Calculated properties

compound & symmetry & system & theory & remark & result \\
\hline
La2CoAg & P21/m & - & mBEEF & - & mean density of states in a window of roughly ±0.2 eV centred on E$_F$ 0.694 states/eV per atom \\
VHfS$_2$Se$_2$ & Cm, no. 8 & free-standing 2D crystal, 1 ML & rVV10 & - & mean density of states in a window of roughly ±0.2 eV centred on E$_F$ 0.424 states/eV per atom; spin polarisation of the electronic states near the Fermi level 80.29 %; maximum site-projected spin moment 1.168 Bohr magnetons \\
(100) PdPt$_2$B surface & Cmcm, no. 63 & slab thickness = 5.1 Å & HSE06 hybrid DFT & - & mean density of states in a window of roughly ±0.2 eV centred on E$_F$ 0.321 states/eV per atom \\
MoNi4 & I4/m & (101) surface, 6.0 Å film & BEEF-vdW & - & mean density of states in a window of roughly ±0.2 eV centred on E$_F$ 1.307 states/eV per atom \\
PtAuGa2 & - & (110) film, about 9 Å thick (on the ordered crystal's own axes), with In for the outermost Ga & DFT (PBEsol) & doubtful & mean density of states in a window of roughly ±0.2 eV centred on E$_F$ 0.491 states/eV per atom \\
(001) CoLaSr surface & Cmcm, no. 63 & slab thickness = 9.8 Å & DFT (PBEsol) & - & mean density of states in a window of roughly ±0.2 eV centred on E$_F$ 0.984 states/eV per atom \\
(0001) Pd$_6$Ca$_2$Si surface & R$\bar{3}$m, no. 166 & slab thickness = 20.2 Å & mBEEF & - & mean density of states in a window of roughly ±0.2 eV centred on E$_F$ 0.302 states/eV per atom \\
(110) GaRu$_2$V$_2$ surface & Cmcm, no. 63 & slab thickness = 11.9 Å & DFT-LDA & - & mean density of states in a window of roughly ±0.2 eV centred on E$_F$ 0.750 states/eV per atom \\
NpFe2Si2 & I4/mmm & - & DFT (PBEsol) & - & mean density of states in a window of roughly ±0.2 eV centred on E$_F$ 2.164 states/eV per atom; spin polarisation of the electronic states near the Fermi level 71.14 %; maximum site-projected spin moment 3.066 Bohr magnetons \\
rock salt erbium monosulfide & - & - & HSE06 hybrid DFT & not the ground state & mean density of states in a window of roughly ±0.2 eV centred on E$_F$ 2.040 states/eV per atom; spin polarisation of the electronic states near the Fermi level -89.46 %; maximum site-projected spin moment 2.560 Bohr magnetons \\
Ga$_4$Ir$_5$Ru & P4/mmm, no. 123 & - & vdW-DF-cx & - & mean density of states in a window of roughly ±0.2 eV centred on E$_F$ 0.505 states/eV per atom \\
(100) BiTi$_2$ surface & I4/mmm, no. 139 & slab thickness = 6.1 Å & r²SCAN+SOC & - & mean density of states in a window of roughly ±0.2 eV centred on E$_F$ 1.442 states/eV per atom \\
Nb2PdSi2 & P4/mbm & (101) surface, 12.7 Å film & HISS & - & mean density of states in a window of roughly ±0.2 eV centred on E$_F$ 0.398 states/eV per atom \\
GaCaBa & P4/nmm, no. 129 & - & rVV10 & - & mean density of states in a window of roughly ±0.2 eV centred on E$_F$ 1.687 states/eV per atom \\
(111) In$_2$Y$_6$N surface & Fm$\bar{3}$m, no. 225 & slab thickness = 5.5 Å & HSE06 hybrid DFT & - & mean density of states in a window of roughly ±0.2 eV centred on E$_F$ 1.069 states/eV per atom \\
VHf$_4$C$_5$ & - & thin film exposing the (001) face, roughly 11 Å in thickness, corresponding to a {100} face of the cubic parent & HSE06 hybrid DFT & doubtful & mean density of states in a window of roughly ±0.2 eV centred on E$_F$ 0.179 states/eV per atom \\
(11$\bar{2}$0) ordered Sr$_{0.375}$Ca$_{0.625}$ surface & R$\bar{3}$m, no. 166 & slab thickness = 4.0 Å & optB88-vdW & doubtful & mean density of states in a window of roughly ±0.2 eV centred on E$_F$ 1.471 states/eV per atom \\
(100) AlMo surface & P4/nmm, no. 129 & slab thickness = 8.0 Å & SOGGA & - & mean density of states in a window of roughly ±0.2 eV centred on E$_F$ 0.881 states/eV per atom \\
(010) Pd$_3$MgP surface & P2$_1$/m, no. 11 & slab thickness = 5.9 Å & r2SCAN meta-GGA & - & mean density of states in a window of roughly ±0.2 eV centred on E$_F$ 0.413 states/eV per atom \\
(110) Ga$_4$Co$_5$Fe surface & P4/mmm, no. 123 & slab thickness = 8.0 Å & DFT (PBEsol) & - & mean density of states in a window of roughly ±0.2 eV centred on E$_F$ 0.718 states/eV per atom; spin polarisation of the electronic states near the Fermi level -14.56 %; maximum site-projected spin moment 2.859 Bohr magnetons \\
Ru$_2$TaMg & Fm$\bar{3}$m, no. 225 & - & r²SCAN+rVV10 & - & mean density of states in a window of roughly ±0.2 eV centred on E$_F$ 0.720 states/eV per atom; Fermi velocity averaged over the Fermi surface 4.230 10⁵ m/s \\
(11$\bar{2}$0) ZrSc$_2$O surface & P6$_3$/mmc, no. 194 & slab thickness = 7.9 Å & r2SCAN meta-GGA & - & mean density of states in a window of roughly ±0.2 eV centred on E$_F$ 0.959 states/eV per atom \\
ReWS$_3$Se & Cm, no. 8 & free-standing 2D crystal, 3L & HISS+SOC & - & mean density of states in a window of roughly ±0.2 eV centred on E$_F$ 0.322 states/eV per atom \\
YNiIn2 & Cmcm & - & HSE06 hybrid DFT & - & mean density of states in a window of roughly ±0.2 eV centred on E$_F$ 0.384 states/eV per atom \\
(100) MoZrGe surface & Pnma, no. 62 & slab thickness = 3.5 Å & DFT (PBEsol) & - & mean density of states in a window of roughly ±0.2 eV centred on E$_F$ 1.036 states/eV per atom \\
WNb$_3$ & R$\bar{3}$m, no. 166 & - & r²SCAN+SOC & - & mean density of states in a window of roughly ±0.2 eV centred on E$_F$ 1.119 states/eV per atom; Fermi velocity averaged over the Fermi surface 5.551 10⁵ m/s \\
Mn$_2$HfP$_2$ & I4/mmm, no. 139 & - & TM & - & mean density of states in a window of roughly ±0.2 eV centred on E$_F$ 0.696 states/eV per atom \\
(001) ordered NiGe$_{0.5}$Si$_{0.5}$ surface & P2$_1$/m, no. 11 & slab thickness = 5.7 Å & r2SCAN meta-GGA & - & mean density of states in a window of roughly ±0.2 eV centred on E$_F$ 0.511 states/eV per atom \\
(010) NiPtGe$_2$ surface & P2$_1$/m, no. 11 & slab thickness = 3.6 Å & HSE06 hybrid DFT & doubtful & mean density of states in a window of roughly ±0.2 eV centred on E$_F$ 0.281 states/eV per atom \\
Ni3AuInBi & P3m1 & (11-20) surface, 4.4 Å film & DFT (PBEsol) & - & mean density of states in a window of roughly ±0.2 eV centred on E$_F$ 0.873 states/eV per atom \\
(110) Zn$_2$Au$_3$Ti surface & P4/mmm, no. 123 & slab thickness = 6.5 Å & r2SCAN meta-GGA & - & mean density of states in a window of roughly ±0.2 eV centred on E$_F$ 0.505 states/eV per atom; spin polarisation of the electronic states near the Fermi level 26.52 %; maximum site-projected spin moment 1.192 Bohr magnetons \\
(001) Cu$_3$Ni surface & Pmmn, no. 59 & slab thickness = 8.6 Å & BEEF-vdW & - & mean density of states in a window of roughly ±0.2 eV centred on E$_F$ 0.438 states/eV per atom \\